| Formula | Symmetry | Case | Theory | Remark | Highest optical phonon frequency at Γ [cm⁻¹] |
|---|---|---|---|---|---|
| TiPtS2Se2 | P3m1 | -3% strain along [1-100], no Poisson relaxation | r2SCAN+D3(BJ) | without LO-TO splitting | 361 |
| TlZnInI2Br4 | C2 | - | rev-vdW-DF2 | without LO-TO splitting | 177 |
| AuLi4 | I4/mmm | - | PET-MAD-S 1.6 (machine-learned potential) | without LO-TO splitting | 410 |
| CdAs2 | I4_122 | uniaxially strained by -1.5% along [110] | DFT-HSE06 | without LO-TO splitting | 266 |
| Al6P5As | C222 | +0.8% uniaxial strain along [010] | DFT-r2SCAN | without LO-TO splitting | 455 |
| Zr2Ir | I4/mmm | - | DFT-PBEsol | without LO-TO splitting | 236 |
| Ta2NiPdAl2 | C2/m | - | SevenNet-l3i5 (machine-learned potential) | without LO-TO splitting | 488 |
| Mo2B3 | Imm2 | - | DFT-PBEsol | without LO-TO splitting | 815 |
| IrRhPt10 | C2/m | (001) plane strained biaxially by +1.5% | DFT-r2SCAN | without LO-TO splitting | 197 |
| Ba2LaRuO6 | P-1 | external pressure of 8 GPa | DFT-HSE06 | not the ground state; without LO-TO splitting | 808 |
| HgZn4Te5 | R3m | - | DFT-r2SCAN | without LO-TO splitting | 195 |
| Na2Cu2ZrSe4 | C2/m | lattice fixed to that of Na2Cu2ZrS4 | SevenNet-0 (machine-learned potential) | without LO-TO splitting | 225 |